At the r2SCAN + dilute-defect thermodynamics level, lanthanum disilicide (LaSi₂) (I4₁/amd) (0.2 at.% La-rich) (remark: this method missed its lab check on diffusion in compounds; a lower path may exist) shows an in-plane (⟂ c) effective diffusion activation energy at 300 °C, La vacancy mechanism, including formation and migration terms of 5.59 eV, a Q_eff for basal-plane diffusion via divacancies at 300 °C, E_f + E_m of 4.11 eV, an effective activation energy of diffusion perpendicular to the c axis at 300 °C, La interstitial mechanism, formation and migration included of 6.70 eV and an effective activation energy of diffusion perpendicular to the c axis at 300 °C, Si interstitial mechanism, formation and migration included of 4.08 eV.